First-principles data

Q: What does MACE-MPA-0 (machine-learned potential) give for Sc2GeO2 (I4/mmm, #139)?
A: The average volume per atom is 16 Å³/atom.

Q: What does PET-OMat-S (machine-learned potential) give for Be substituting for Ga (site 2 of 3) in InGa5PAs5 (P2) (1 in 10)?
A: The substitution energy is 0.4 eV.